Simulation summary

When the (100) surface of MgCd4Te5 (space group I-4m2) is calculated with r2SCAN+rVV10, the surface energy is 0.4 J/m2.
When the (01-15) surface of Gd4SiS3 (space group R-3m) is calculated with r²SCAN, the surface energy is 0.9 J/m2.
When the (210) surface of Zr4Ru (space group I4/m) is calculated with r²SCAN, the surface energy is 1.8 J/m2.
We ran r2SCAN+rVV10 on the (001) surface of BiAsO4 (space group I41/a) and found that its surface energy is 0.8 J/m2.